Computed values

Crystal	Symmetry	Case	Functional	Calculated smallest direct gap [eV]
ordered In1.5Al0.5S3	Cm	pressure: 4 GPa	HSE06+D3	1.735
CdIn2SiN4	I-42m	-	GW (G0W0@HSE06)	2.247